| compound | symmetry | functional | colour CIELAB (L*) | colour CIELAB (a*) | colour CIELAB (b*) | colour CIELAB (C*) |
|---|---|---|---|---|---|---|
| CaPd2Al3 | #191 | r2SCAN | 83 | 3 | 11 | 12 |
| ScPt5Sb | P4/mmm | r2SCAN | 85 | -3 | 2 | 3 |
| Sr3Ag4Sn4 | Immm | r2SCAN | 73 | -1 | 5 | 5 |
| Mg8Rh2Pt | #12 | r2SCAN | 80 | 3 | 1 | 3 |
| TaV8W3 | #156 | r2SCAN | 82 | 0.00 | -2 | 2 |
| Cs3Au2Br7 | #139 | r2SCAN+rVV10 | 37 | 13 | -5 | 14 |
| CaMgCu | #189 | r2SCAN | 89 | 0.00 | 9 | 9 |
| SrZn2In5 | #71 | r2SCAN | 90 | 0.00 | 1 | 1 |
| Ag3GeO4 | #218 | r2SCAN | 43 | 2 | -2 | 3 |
| V3Ag | #65 | r2SCAN | 80 | 0.00 | 3 | 3 |
| Ag6Te2Se | #12 | r2SCAN | 64 | 0.00 | 2 | 2 |
| CrB-type PrGa | - | r2SCAN | 72 | 2 | 0.00 | 2 |
| Ca5Zn3 | P4/mmm | r2SCAN | 85 | 5 | 16 | 17 |
| Pd4AuBi | C2/m | r2SCAN | 82 | 1 | 6 | 6 |
| TiNi6Ga | P4/mmm | r2SCAN | 85 | 3 | 3 | 5 |
| Au2SiBi | #166 | r2SCAN | 90 | 2 | -1 | 2 |